Calculated properties

When the (116) facet of Ca2Pt7AlP3 (I-4m2) is calculated with BEEF-vdW, on RPBE's structures, the CO adsorption energy (BEEF-vdW) is -1.301 eV.

We ran BEEF-vdW, on RPBE's structures on the (001) surface of Sr2GaSi (Amm2) and found that its CO adsorption energy (BEEF-vdW) is -0.67 eV.

When the (111) facet of Li2AuGe (F-43m) is calculated with BEEF-vdW, on RPBE's structures (remark: relaxed again to a volume 8% larger than its try's), the CO adsorption energy (BEEF-vdW) is -0.52 eV.

We ran BEEF-vdW, on RPBE's structures on the (10-11) surface of BaPtSb (P-6m2) and found that its CO adsorption energy (BEEF-vdW) is -1.34 eV.

We ran BEEF-vdW, on RPBE's structures on the (010) facet of Ta3GaC (Cmcm) (slab: large) and found that its CO adsorption energy (BEEF-vdW) is -2.61 eV.

We ran BEEF-vdW, on RPBE's structures on the (111) facet of Ti2Zn2Al (Cmmm) and found that its CO adsorption energy (BEEF-vdW) is -1.97 eV.

When the (001) facet of Ta3Ru5B2 (P4/mbm) (slab: large) is calculated with BEEF-vdW, on RPBE's structures, the CO adsorption energy (BEEF-vdW) is -3.24 eV.

We ran BEEF-vdW, on RPBE's structures on the (001) surface of Y4Pt3Ga (Pmm2) and found that its CO adsorption energy (BEEF-vdW) is -0.91 eV.

We ran BEEF-vdW, on RPBE's structures on the (001) facet of NbPd2 (Immm) and found that its CO adsorption energy (BEEF-vdW) is -1.40 eV.